| crystal | symmetry | system | method | ΔE$_{sub}$ [eV] |
|---|---|---|---|---|
| Sc$_{2}$H$_{2}$ClBr$_{3}$ | P3m1 | S at the Br position (site 3 of 3), 1 out of 12 | MACE-MPA-0+D3(BJ) (machine-learned potential) | 0.96 |
| Ga$_{5}$AlP$_{2}$Sb$_{4}$ | P3m1 | Cd at the Al position, 1 out of 4 | DFT-PBEsol | 0.65 |
| Ba$_{6}$PtSb$_{2}$ | P31m | Pb at the Sb position, 1 out of 6 | DFT-PBEsol | 1.03 |
| ordered Ge$_{1.5}$Si$_{3.5}$C | Cm | N at the C position (next to 2 Ge and 2 Si), 1 out of 6 | PET-OMat-S (machine-learned potential) | -0.60 |